First-principles data

HSE06 gives Bi1 Ca2 Sb2 in Immm (+1.2% isotropic strain within the (100) plane) a calculated VBM–CBM gap of 0.00 eV.